Computed values

| formula | symmetry | case | method | result |
|---|---|---|---|---|
| ScCu3 | Pm-3m, no. 221 | (100)-oriented surface | the study of adsorption in BEEF-vdW (on RPBE's structures) | BEEF-vdW ensemble uncertainty in the S adsorption energy 0.23 eV |
| CaNb2O6 | Pbcn | start: r²SCAN | GW (G0W0 from r²SCAN) | calculated bandgap energy 5.81 eV |
| MgZrN2 | R-3m, no. 166 | - | r²SCAN+rVV10 | net magnetic moment μ 0.00 μB/atom |
| calcio-olivine (Ca2SiO4) | - | - | HSE06 | calculated bandgap energy 5.92 eV |
| Ti6GaC | R-3, no. 148 | Br at an interstitial site | r²SCAN | volume change on inserting one Br atom 23.3 Å³; ΔM_tot of the cell on adding one Br atom -4.15 μB |
| ZrCuSiAs-type LaMnAsO | - | Ar at an interstitial site | r²SCAN | E_bind (single Ar interstitial) -5.32 eV; volume change on inserting one Ar atom 41.5 Å³; ΔM_tot of the cell on adding one Ar atom 0.00 μB |
| Mg3MoO6 | R3 | - | r²SCAN | compression modulus 150 GPa |
| LiGeTe2 | P-1, no. 2 | neutral vacant Ge site, μ_Ge at the Ge-rich limit | r²SCAN+rVV10 | formation energy 1.15 eV |